- gas-phase dissociative ionization e⁻ + MoCp(NH2)2 → Mo(NH2)2⁺ + Cp + 2 e⁻: ωB97M-V//ωB97X-D3(BJ) (remark: not checked against measurements; a ground state's spin is unsure) 0 K thermochemical threshold energy 10.29 eV
- gaseous Ta(OMe)⁻, quartet, anion of: methoxotantalum: r²SCAN-D4//ωB97X-D3(BJ) (remark: the doublet is spin-contaminated, so the true gap may differ much) doublet–quartet electronic energy gap (ED − EQ) 0.41 eV
- perovskite CaTiO3 with 1 Ti replaced by Zr in a supercell of 8 formula units, stress-free, space group P1, pseudocubic axes a ≤ b ≤ c: LDA (remark: not checked against measurements; the cell is polar, so this may be a frozen ferroelectric's response; includes local shifts around the defects) ionic polarization calculated from formal charges 4.8 μC/cm2
- 180° domain wall parallel to (10-10) in Al0.574Sc0.213Y0.213N (wurtzite, P6_3mc), the zigzag inversion boundary IDB*, one random arrangement of 216 sites: LDA on r²SCAN+rVV10 geometries (remark: not checked against measurements) DW energy 173 mJ/m², mean energy barrier for one-step propagation of a planar domain wall 222 mJ/m²
- Ga interstitial in a-AlN, charge 0, mean over cells' lowest sites: DD-PBE0 on r²SCAN geometries (remark: not checked against measurements; a learned potential made the glass; charge or spin leaves the guest in some cells) solution energy with a gas-phase Ga atom as reference -0.64 eV
- the reaction CH3C(O)O* → CH2C(O)O* + H* on Ir(111): r²SCAN+rVV10//rev-vdW-DF2 (remark: not checked against measurements) reaction energy with each species adsorbed separately 0.25 eV
- Ru(0001) surface with a 1/4 ML p(2×2) oxygen adlayer in hcp hollow sites, O atom (bonded to C, and to Ru of the surface) of intact adsorbed EtCOOH, coverage 0.99 per nm²: r²SCAN+rVV10 bond distance R(O–C) 1.23 angstrom, r(O_ads–Ru_surf) 2.12 angstrom, Δz above the uppermost heavy atom of the adsorbate-free surface 0.9 angstrom
- gallium(III) nitride, Mg incorporated on the Ga sublattice (MgGa), in its lowest form at each charge: HSE06 (remark: unreliable, as a carrier is only weakly bound; not checked against measurements) strain derivative of the formation energy in charge state 0 under tensile biaxial strain in the (001) plane -38 meV/%, rate of change of the formation energy with uniaxial-stress tensile strain along [100], q = 0, lowest value over orientations -46 meV/%, dE_f/dε for uniaxial stress ∥ [100] (ε > 0 in tension, q = 0, max. over orientations) 14 meV/%